formula, case, functional, remark, "maximum deposition temperature within the ALD window, scanned from 50 to 400 °C [°C]"
thermal ALD of Rh on Rh(100) using CpRh(butadiene) followed by O2, "doses: 10 Pa for 2 s then 100 Pa for 10 s, with 5 s purges", a mean-field microkinetic model on r2SCAN+rVV10//rev-vdW-DF2 (worse than guessing on published processes), "this model missed its lab check; the precursor already loosens a ligand as it lands; the model has no sink for the precursor's carbon, so any that stays limits growth; no sign that the precursor is stable; saturation is unsure, as dense layers rebuild the surface", 400
"thermal ALD of MoSi2 on Mo/Si-terminated tetragonal MoSi2(110) from MoBr4, then SiH2I2", "doses: 10 Pa for 2 s then 100 Pa for 10 s, with 5 s purges", a mean-field microkinetic model on r2SCAN+rVV10//rev-vdW-DF2 (worse than guessing on published processes), "this model missed its lab check; growth from the precursor alone may be false; some by-products' volatility is assumed; near this end, the outcome rests on a by-product's vapour pressure, which is very unsure", 400